Simulation summary

Task: estimate the r2SCAN+rVV10 result for the scandium palladium arsenide ScPdAs in Pnma.
Answer: heat of formation -1.2 eV atom⁻¹

Task: estimate the r2SCAN result for the aluminum tin silicide Al2SnSi2 in Pmma (without spin polarization).
Answer: heat of formation 0.1 eV atom⁻¹

Q: What does r2SCAN give for SrGe2O4 in P-1?
A: The heat of formation is -2.1 eV atom⁻¹.

Task: estimate the r2SCAN result for AgHf2BO6 in P21/c.
Answer: heat of formation -2.9 eV atom⁻¹

Q: What does r2SCAN give for Cu2NbO4F in P4/nmm?
A: The heat of formation is -1.8 eV atom⁻¹.

Task: estimate the r2SCAN+U result for TiGeMoO6 in P4_2nm.
Answer: heat of formation -2.4 eV atom⁻¹

Q: What does r2SCAN+U give for Mn3Li8Ge4O15 in Cm?
A: The heat of formation is -2.1 eV atom⁻¹.

Task: estimate the r2SCAN+rVV10 result for the manganese platinum arsenide Mn5PtAs2 in C2.
Answer: heat of formation -0.4 eV atom⁻¹

Q: What does r2SCAN+U give for the manganese titanium iridium oxide MnTiIrO6 in Pna2_1?
A: The heat of formation is -2.0 eV atom⁻¹.

Task: estimate the r2SCAN result for the calcium gallium antimonide CaGaSb2 in Pmc2_1.
Answer: heat of formation -0.6 eV atom⁻¹

Q: What does r2SCAN give for Sr2SnWO6 in P-62c?
A: The heat of formation is -2.5 eV atom⁻¹.

Q: What does r2SCAN+rVV10 give for Mg2(BO3)(OH) in Ama2?
A: The heat of formation is -2.5 eV atom⁻¹.

Task: estimate the r2SCAN result for Zr12Ti3CrRu8O4 in R-3m.
Answer: heat of formation -1.2 eV atom⁻¹

Q: What does r2SCAN give for the sodium cobalt oxide Na2CoO3 in Cmc2_1?
A: The heat of formation is -1.5 eV atom⁻¹.

Q: What does HSE06 give for the neptunium zirconium oxide NpZrO4 in I4_1/amd?
A: The heat of formation is -3.6 eV atom⁻¹.

Q: What does r2SCAN+rVV10 give for the Sr-Mg-Hg-Sn compound Sr2MgHgSn2 in P3m1?
A: The heat of formation is -0.7 eV atom⁻¹.

Q: What does r2SCAN give for Sc2Ni4Cu2Ga5 in Pm-3?
A: The heat of formation is -0.5 eV atom⁻¹.

Task: estimate the r2SCAN result for Ti2ZnGeS6 in Imma.
Answer: heat of formation -1.1 eV atom⁻¹

Task: estimate the r2SCAN+rVV10 result for La2WO7 in P2_1/c.
Answer: heat of formation -2.9 eV atom⁻¹

Q: What does r2SCAN give for the iron niobium oxide FeNb5O14 in C2/m?
A: The heat of formation is -2.7 eV atom⁻¹.

Q: What does r2SCAN give for In6O10 in R-3?
A: The heat of formation is -1.6 eV atom⁻¹.

Task: estimate the r2SCAN result for Be6C2O3 in P1 (without spin polarization).
Answer: heat of formation -1.2 eV atom⁻¹

Task: estimate the r2SCAN result for the magnesium boride Mg5B2 in R-3m.
Answer: heat of formation 0.1 eV atom⁻¹

Q: What does r2SCAN give for the silver ruthenium tantalum oxide AgRuTaO5 in P2_1/c?
A: The heat of formation is -1.8 eV atom⁻¹.